Calculated properties

[DFT (PBEsol)] IrNiSrZn (R3m), neutral Zn vacancy (VZn), 32-atom cell: mean density of states in a window of roughly ±0.4 eV centred on EF = 0.724 states/eV per atom
[vdW-DF-cx] B2PSb (R3m), Si incorporated on the P sublattice (SiP) (site 2 of 2), 1 in 18: calculated widest band gap in the vicinity of the Fermi level = 0.365 eV, calculated HOMO-LUMO energy gap ΔEHL = 0.000 eV
[HSEsol] Mg2ScZn (P4mm), (110) slab, 13.3 Å film (remark: doubtful: it includes the strain energy of another functional's geometry): specific surface energy = 1.0 J m-2
[r2SCAN meta-GGA] BiCd2Sb3Sr4 (Cm): formation enthalpy = -1.0 eV/atom
[r2SCAN meta-GGA] Al2Mg3Se6 (R3), Zn incorporated on the Mg sublattice (ZnMg), 1 in 9: unit cell dimension a = 7.118 Å, unit-cell edge length c = 19.65 Å, mean distance between the dopant and its 4 nearest neighbours = 2.472 Å, change in average atomic volume = -1.085 %
[SevenNet-0 (machine-learned potential)] Sr2CaTaO6 (C2/m): compression modulus = 101 GPa
[SevenNet-0 (machine-learned potential)] Ba2TaRuO6 (Cmmm), F substituting for O (next to 2 Ru), 1 in 18: ΔE_sub = -0.7 eV
[MGGAC] CNb2Sb (R-3m), neutral Nb vacancy (VNb), 28-atom cell: mean density of states in a window of roughly ±0.4 eV centred on EF = 0.518 states/eV per atom
[DFT (PBEsol)] LaScZn2 (P4/mmm), (110) slab, 4.9 Å film: specific surface energy = 1.1 J m-2
[HSE06 hybrid DFT] MgSc2O (R3m), (11-20) surface, 9.6 Å film: calculated band gap = 0.0 eV
[DFT (PBEsol)] Ba3Mg3In2Ga (P-62m): mean density of states in a window of roughly ±0.4 eV centred on EF = 0.827 states/eV per atom
[PET-OMat-S (machine-learned potential)] BaZnTiSe4 (P4/nbm): formation enthalpy = -1.3 eV/atom
[r2SCAN meta-GGA] Ir3RhSc6Sn2 (I4mm): density ρ = 8.738 g/cc, nearest-neighbor distance averaged over all atoms = 2.835 Å, unit cell dimension a = 4.461 Å, unit-cell edge length c = 22.67 Å, mean interatomic distance between iridium and its 13 nearest neighbouring atoms = 2.948 Å, mean interatomic distance between rhodium and its 13 nearest neighbouring atoms = 2.945 Å
[DFT (PBEsol)] Ni6GeTe2 (I4mm), (100) surface, 3.7 Å film: calculated band gap = 0.0 eV
[r²SCAN+rVV10] Ni8Sb (I4/mmm): mean density of states in a window of roughly ±0.2 eV centred on EF = 1.054 states/eV per atom, electron spin polarization in an energy window around EF = -62.89 %, largest single-site spin moment (m_max) = 0.625 μ_B
[r2SCAN meta-GGA] Co2Fe2Ni (R3m), (11-20) slab, 3.7 Å film: mean density of states in a window of roughly ±0.2 eV centred on EF = 0.738 states/eV per atom, electron spin polarization in an energy window around EF = -62.20 %, largest single-site spin moment (m_max) = 3.205 μ_B
[r2SCAN meta-GGA] AsNTi2 (R3m), neutral As vacancy (VAs), 28-atom cell: mean density of states in a window of roughly ±0.4 eV centred on EF = 0.418 states/eV per atom
[SCAN] Cd2Pb2Se5Sn (R-3m), (11-20) slab, 8.4 Å film: CBM depth below vacuum = 3.8 eV
[PBEsol+D3(BJ)] BiGaO4 (Cmmm), (010) slab, 10.1 Å film (remark: doubtful: it includes the strain energy of another functional's geometry): specific surface energy = 1.0 J m-2
[HSE06 hybrid DFT] BaGeIr (P4/nmm): mean density of states in a window of roughly ±0.2 eV centred on EF = 0.556 states/eV per atom
[r2SCAN meta-GGA] CoNi2RuSi8 (I4/mmm), neutral antisite Ni on the Si sublattice (NiSi) (site 2 of 2), 24-atom cell: mean density of states in a window of roughly ±0.4 eV centred on EF = 0.360 states/eV per atom
[optB86b-vdW] 1T-tantalum disulphide, Y incorporated on the Ta sublattice (YTa), 1 in 9: mean density of states in a window of roughly ±0.4 eV centred on EF = 0.449 states/eV per atom
[vdW-DF-cx] Ti4AlN3 (P63/mmc), Cr substituting for Al, 25% Cr: calculated HOMO-LUMO energy gap ΔEHL = 0.000 eV
[r²SCAN+SOC] ScHf5N5 (P-1), Se substituting for N (site 1 of 3), 1 in 15: mean density of states in a window of roughly ±0.4 eV centred on EF = 0.320 states/eV per atom